rSCAN predicts that Ni5CuSe6 (R-3) has a density of states within about 0.4 eV of the Fermi level of 0.666 states/eV per atom.